When a surface Ge atom (bonded to 3 Ge, and to Si of the adsorbate; level with the adsorbate-free surface's top heavy atom) beside the adsorbed product of the step Ge-H* + SiH3(NiPr2) → Ge-SiH3* + HNiPr2 on Ge(100)-(2×1), with one H on each dimer atom (coverage 0.78 per nm²) is calculated with HSE06 ΔSCF on r2SCAN+rVV10 geometries (remark: its lab check passed, but had no case like this; a 3p hole stands in for the 3d one; the product may have lower forms), the binding energy E$_{b}$ of the germanium 3d5/2 level with respect to the vacuum level of the surface without adsorbates (calibrated to one measured line) is 33.71 eV and the binding energy offset of the germanium 3d5/2 photoemission peak from the substrate's own peak is 0.00 eV.
We ran r2SCAN ΔSCF on r2SCAN+rVV10 geometries on a Ge atom (bonded to 4 Cl) of intact adsorbed GeCl4 on Ru(0001)-(2×2) with 0.25 ML of O in hcp sites (areal coverage of 0.99 per square nanometer) (remark: its lab check passed, but had no case like this; a 3p hole stands in for the 3d one; at best metastable, as a reacted form is lower) and found that its E$_{B}$(Ge 3d5/2) (E$_{F}$ = 0, calibrated to one experimental line) is 31.40 eV.
We ran PBEsol ΔSCF on r2SCAN+rVV10 geometries on a surface Ge atom (bonded to 2 Si and Ge, and to Zr of the adsorbate; 0.2 Å below the adsorbate-free surface's top heavy atom; one of 2 alike) beside intact adsorbed ZrCl4 on bare Si0.5Ge0.5(100), with buckled dimers (p(2×2)) (coverage 0.82 per nm²) (remark: its lab check passed, but had no case like this; one random arrangement of the alloy; a 3p hole stands in for the 3d one) and found that its binding energy E$_{b}$ of the germanium 3d5/2 level with respect to the vacuum level of the surface without adsorbates (calibrated to one measured line) is 33.51 eV and its binding energy offset of the germanium 3d5/2 photoemission peak from the substrate's own peak is -0.41 eV.